Calculated properties

r2SCAN meta-GGA run on LaCu₃Ga₂ (P6₃/mmc) finished: PDOS(EF) of lanthanum 5d orbitals per eV per atom of La = 0.85, PDOS(EF) of lanthanum 4f orbitals per eV per atom of La = 0.080, PDOS(EF) of copper 3d orbitals per eV per atom of Cu = 0.11, PDOS(EF) of gallium 4s orbitals per eV per atom of Ga = 0.041, PDOS(EF) of gallium 4p orbitals per eV per atom of Ga = 0.47